HSE predicts that a pair made of a Si-on-N antisite and an Al dopant on a Si site (SiN–AlSi) in beta-silicon nitride [P63/m] (N site, CN = 3 (Si), d_avg = 1.73 Å, M = 0 μB (q = 0), 1 μB (q = -1), metastable at q = -1) (remark: one charge is never the lowest (negative U); the pair isn't bound at some charges; such values missed their lab check) has a luminescence band width at 0 K for capture of a hole by the defect with charge -1 of 0.43 eV.
r²SCAN gives a pair made of a N self-interstitial and an As dopant on a N site (N_i–As_N) in wurtzite gallium nitride [P63mc] (total spin moment of 1 μB in the 0 charge state and 0 μB in the -1 charge state) (remark: the pair isn't bound at some charges; such values missed their lab check) a luminescence band width at 0 K for capture of a hole by the defect with charge -1 of 0.36 eV.
DD-r2SCAN predicts that a Hg dopant on a Ti site (HgTi) in rutile (titanium dioxide) (total spin moment of 0 μB in the +2 charge state and 1 μB in the +1 charge state) (remark: one charge is never the lowest (negative U); depends on the cell's size; such values missed their lab check) has an emission bandwidth at 0 K for electron capture by a center of charge +2 of 0.59 eV.
r²SCAN predicts that an Y dopant on a Si site (YSi) in 4H-silicon carbide [P63mc] (at a cubic (k) Si lattice site, total spin moment 1 μB in the 0 charge state and 0 μB in the -1 charge state) (remark: such values missed their lab check) has an emission bandwidth at 0 K for electron capture by a center of charge 0 of 0.35 eV.
r²SCAN predicts that a Mo dopant on a Cd site (MoCd) in zinc blende cadmium telluride [F-43m] (total spin moment of 2 μB in the +2 charge state and 3 μB in the +1 charge state) (remark: such values missed their lab check) has an emission bandwidth at 0 K for electron capture by a center of charge +2 of 0.11 eV.
HISS gives a Ni dopant on an Y site (NiY) in cubic yttrium oxide (Y site, CN = 6 (O), d_avg = 2.28 Å, M = 1 μB (q = -2), 0 μB (q = -3), metastable at q = -3) (remark: it has rearranged away from the named sites; a lower electronic state was found; one charge would lose its carrier to a band; one vibration describes it poorly; the host also self-traps holes; such values missed their lab check) a luminescence band width at 0 K for capture of a hole by the defect with charge -3 of 0.46 eV.
HISS gives a pair made of an O vacancy and a Ba dopant on a Hf site (VO–BaHf) in m-hafnium oxide (O site with 3 Hf ligands, mean bond length 2.08 Å, net spin moment 1 μB when the charge is +1 and 0 μB when it is 0) (remark: one charge is never the lowest (negative U); such values missed their lab check) an emission bandwidth at 0 K for electron capture by a center of charge +1 of 0.59 eV.
DD-r2SCAN predicts that an Au dopant on a Si site (AuSi) in zinc blende Si0.5Ge0.5 (alloy with ordered site occupancy, spin-only moment 2 μ_B at charge state +1, 1 μ_B at charge state 0) (remark: the spin is unsure; a lower electronic state was found; such values missed their lab check) has an emission bandwidth at 0 K for electron capture by a center of charge +1 of 0.08 eV.
HSE gives a Bi dopant on a Ga site (BiGa) in monoclinic gallium oxide (Ga site with 6 O ligands, mean bond length 2.00 Å, net spin moment 0 μB when the charge is +2 and 1 μB when it is +1) (remark: such values missed their lab check) an emission bandwidth at 0 K for electron capture by a center of charge +2 of 0.59 eV.
DD-r2SCAN predicts that a pair made of substitutional Sb and substitutional Pt (SbSi–PtSi) in silicon-I (total spin moment of 0 μB in the +1 charge state and 1 μB in the 0 charge state) (remark: such values missed their lab check) has an emission bandwidth at 0 K for electron capture by a center of charge +1 of 0.11 eV and a luminescence band width at 0 K for capture of a hole by the defect with charge 0 of 0.11 eV.
HISS predicts that Ga on Al's site next to a vacancy of O in alpha-Al2O3 [R-3c] (net spin 0 μB at charge +2 and 1 μB at charge +1, in a metastable form at charge +1) (remark: one charge is never the lowest (negative U); such values missed their lab check) has an emission bandwidth at 0 K for electron capture by a center of charge +2 of 0.75 eV and a luminescence band width at 0 K for capture of a hole by the defect with charge +1 of 0.76 eV.
r²SCAN predicts that a Co dopant on a La site (CoLa) in hexagonal lanthanum oxide [P-3m1] (total spin moment of 4 μB in the 0 charge state and 3 μB in the -1 charge state) (remark: such values missed their lab check) has an emission bandwidth at 0 K for electron capture by a center of charge 0 of 0.50 eV.
HISS gives a vacancy of As in cubic BAs [F-43m] (net spin 1 μB at charge 0 and 0 μB at charge -1) (remark: the same atoms are lower as another defect; the spin is unsure; may be a broken-symmetry spin state; such values missed their lab check) an emission bandwidth at 0 K for electron capture by a center of charge 0 of 0.12 eV and a luminescence band width at 0 K for capture of a hole by the defect with charge -1 of 0.11 eV.
HISS gives a Cr dopant on an In site (CrIn) in ZB indium phosphide (total spin moment of 3 μB in the 0 charge state and 4 μB in the -1 charge state) (remark: such values missed their lab check) an emission bandwidth at 0 K for electron capture by a center of charge 0 of 0.15 eV and a luminescence band width at 0 K for capture of a hole by the defect with charge -1 of 0.15 eV.